First-principles data

## the gas-phase protolysis BBr2Cl + HCl → BBrCl2 + HBr
ωB97X-D3(BJ) results
activation entropy at 298 K and 1 bar relative to the separated reactants on the singlet surface: -138.4 J/(mol K)
zero-point energy of the singlet transition state relative to the separated reactants: -4.0 kJ/mol

## the gas-phase abstraction Ru(PhEt)(chd) + F → Ru(cyclo[CH2CHCHCHCHCH])(PhEt) + HF, PhEt: ethylbenzene, chd: 1,3-cyclohexadiene
ωB97X-D3(BJ) results
activation entropy at 298 K and 1 bar relative to the separated reactants on the doublet surface: -129.5 J/(mol K)
zero-point energy correction to the activation enthalpy from separated reactants (doublet pathway): -7.3 kJ/mol

## the gas-phase protolysis Ga(C2H5)2Cl + HCl → Ga(C2H5)Cl2 + C2H6
ωB97X-D3(BJ) results
activation entropy at 298 K and 1 bar relative to the separated reactants on the singlet surface: -142.1 J/(mol K)
zero-point energy of the singlet transition state relative to the separated reactants: 0.6 kJ/mol

## gas-phase ligand exchange Rh(C2H4)2(acac) + SiH2Cl2 → Rh(C2H4)2Cl + SiH2ClOC(CH3)(CHC(CH3)(O)), acac: acetylacetonate
ωB97X-D3(BJ) results
activation entropy at 298 K and 1 bar relative to the separated reactants on the singlet surface: -183.5 J/(mol K)
zero-point energy of the singlet transition state relative to the separated reactants: 4.5 kJ/mol